{"compound": "gaseous SnF4(py)", "system": "name: tetrafluoro(pyridine)tin", "method": "G0W0@ωB97X-D3(BJ)//ωB97X-D3(BJ)", "remark": "not checked against measurements", "binding energy of occupied level 14, counted from the highest, with levels of like energy grouped [eV]": 17.5, "binding energy of occupied level 15, counted from the highest, with levels of like energy grouped [eV]": 17.7, "binding energy of occupied level 16, counted from the highest, with levels of like energy grouped [eV]": 18.2, "binding energy of occupied level 17, counted from the highest, with levels of like energy grouped [eV]": 19.5, "binding energy of occupied level 18, counted from the highest, with levels of like energy grouped [eV]": 22.1, "binding energy of occupied level 19, counted from the highest, with levels of like energy grouped [eV]": 25.7}
{"compound": "gaseous SnH3(NHtBu)", "system": "name: (tert-butylamido)trihydridotin", "method": "G0W0@ωB97X-D3(BJ)//ωB97X-D3(BJ)", "remark": "not checked against measurements", "binding energy of occupied level 14, counted from the highest, with levels of like energy grouped [eV]": 23.9, "binding energy of occupied level 15, counted from the highest, with levels of like energy grouped [eV]": 27.1}
{"compound": "gaseous SiMe3(O2CH)", "system": "name: (formato)trimethylsilane", "method": "G0W0@ωB97X-D3(BJ)//ωB97X-D3(BJ)", "remark": "not checked against measurements", "binding energy of occupied level 14, counted from the highest, with levels of like energy grouped [eV]": 21.0, "binding energy of occupied level 15, counted from the highest, with levels of like energy grouped [eV]": 22.4, "binding energy of occupied level 16, counted from the highest, with levels of like energy grouped [eV]": 23.4, "binding energy of occupied level 17, counted from the highest, with levels of like energy grouped [eV]": 31.2, "binding energy of occupied level 18, counted from the highest, with levels of like energy grouped [eV]": 33.6}
{"compound": "gaseous SnMe3(iPr)", "system": "name: isopropyltrimethyltin", "method": "G0W0@ωB97X-D3(BJ)//ωB97X-D3(BJ)", "remark": "not checked against measurements", "binding energy of occupied level 14, counted from the highest, with levels of like energy grouped [eV]": 24.5}
{"compound": "gaseous SnMe3(OAc)", "system": "name: (acetato)trimethyltin", "method": "G0W0@ωB97X-D3(BJ)//ωB97X-D3(BJ)", "remark": "not checked against measurements", "binding energy of occupied level 14, counted from the highest, with levels of like energy grouped [eV]": 22.1, "binding energy of occupied level 15, counted from the highest, with levels of like energy grouped [eV]": 22.6, "binding energy of occupied level 16, counted from the highest, with levels of like energy grouped [eV]": 23.9, "binding energy of occupied level 17, counted from the highest, with levels of like energy grouped [eV]": 29.9, "binding energy of occupied level 18, counted from the highest, with levels of like energy grouped [eV]": 32.7}
{"compound": "gaseous Te(OH)(OEt)", "system": "name: ethoxo(hydroxo)tellurium", "method": "G0W0@ωB97X-D3(BJ)//ωB97X-D3(BJ)", "remark": "not checked against measurements", "binding energy of occupied level 14, counted from the highest, with levels of like energy grouped [eV]": 24.1, "binding energy of occupied level 15, counted from the highest, with levels of like energy grouped [eV]": 30.9}
{"compound": "gaseous GaMe2(StBu)", "system": "name: (tert-butanethiolato)dimethylgallium", "method": "G0W0@ωB97X-D3(BJ)//ωB97X-D3(BJ)", "remark": "not checked against measurements", "binding energy of occupied level 14, counted from the highest, with levels of like energy grouped [eV]": 25.6, "binding energy of occupied level 15, counted from the highest, with levels of like energy grouped [eV]": 25.8}
{"compound": "gaseous InCl3(py)", "system": "name: trichloro(pyridine)indium", "method": "G0W0@ωB97X-D3(BJ)//ωB97X-D3(BJ)", "remark": "not checked against measurements", "binding energy of occupied level 14, counted from the highest, with levels of like energy grouped [eV]": 19.2, "binding energy of occupied level 15, counted from the highest, with levels of like energy grouped [eV]": 22.0, "binding energy of occupied level 16, counted from the highest, with levels of like energy grouped [eV]": 23.3, "binding energy of occupied level 17, counted from the highest, with levels of like energy grouped [eV]": 23.5, "binding energy of occupied level 18, counted from the highest, with levels of like energy grouped [eV]": 24.0, "binding energy of occupied level 19, counted from the highest, with levels of like energy grouped [eV]": 25.0}
{"compound": "gaseous Te(NH2)(NEt2)", "system": "name: amido(diethylamido)tellurium", "method": "G0W0@ωB97X-D3(BJ)//ωB97X-D3(BJ)", "remark": "not checked against measurements", "binding energy of occupied level 14, counted from the highest, with levels of like energy grouped [eV]": 18.1, "binding energy of occupied level 15, counted from the highest, with levels of like energy grouped [eV]": 20.3, "binding energy of occupied level 16, counted from the highest, with levels of like energy grouped [eV]": 20.5, "binding energy of occupied level 17, counted from the highest, with levels of like energy grouped [eV]": 23.0, "binding energy of occupied level 18, counted from the highest, with levels of like energy grouped [eV]": 24.4, "binding energy of occupied level 19, counted from the highest, with levels of like energy grouped [eV]": 26.4}
{"compound": "gaseous SbH2(NEt2)", "system": "name: (diethylamido)dihydridoantimony", "method": "G0W0@ωB97X-D3(BJ)//ωB97X-D3(BJ)", "remark": "not checked against measurements", "binding energy of occupied level 14, counted from the highest, with levels of like energy grouped [eV]": 20.6, "binding energy of occupied level 15, counted from the highest, with levels of like energy grouped [eV]": 22.9, "binding energy of occupied level 16, counted from the highest, with levels of like energy grouped [eV]": 24.3, "binding energy of occupied level 17, counted from the highest, with levels of like energy grouped [eV]": 27.5}
{"compound": "gaseous In(NMe2)3", "system": "name: tris(dimethylamido)indium", "method": "G0W0@ωB97X-D3(BJ)//ωB97X-D3(BJ)", "remark": "not checked against measurements", "binding energy of occupied level 14, counted from the highest, with levels of like energy grouped [eV]": 23.9, "binding energy of occupied level 15, counted from the highest, with levels of like energy grouped [eV]": 23.9, "binding energy of occupied level 16, counted from the highest, with levels of like energy grouped [eV]": 27.1}
{"compound": "gaseous AlF3(C2H4)", "system": "name: (ethylene)trifluoroaluminium", "method": "G0W0@ωB97X-D3(BJ)//ωB97X-D3(BJ)", "remark": "not checked against measurements", "binding energy of occupied level 14, counted from the highest, with levels of like energy grouped [eV]": 36.1}
{"compound": "gaseous SnCl3(dmae)", "system": "name: trichloro(2-dimethylaminoethoxo)tin", "method": "G0W0@ωB97X-D3(BJ)//ωB97X-D3(BJ)", "remark": "not checked against measurements", "binding energy of occupied level 14, counted from the highest, with levels of like energy grouped [eV]": 15.2, "binding energy of occupied level 15, counted from the highest, with levels of like energy grouped [eV]": 15.4, "binding energy of occupied level 16, counted from the highest, with levels of like energy grouped [eV]": 16.0, "binding energy of occupied level 17, counted from the highest, with levels of like energy grouped [eV]": 16.4, "binding energy of occupied level 18, counted from the highest, with levels of like energy grouped [eV]": 17.2, "binding energy of occupied level 19, counted from the highest, with levels of like energy grouped [eV]": 17.7}
{"compound": "gaseous SbH(tBu)2", "system": "name: bis(tert-butyl)hydridoantimony", "method": "G0W0@ωB97X-D3(BJ)//ωB97X-D3(BJ)", "remark": "not checked against measurements", "binding energy of occupied level 14, counted from the highest, with levels of like energy grouped [eV]": 18.0, "binding energy of occupied level 15, counted from the highest, with levels of like energy grouped [eV]": 18.8, "binding energy of occupied level 16, counted from the highest, with levels of like energy grouped [eV]": 22.3, "binding energy of occupied level 17, counted from the highest, with levels of like energy grouped [eV]": 25.2}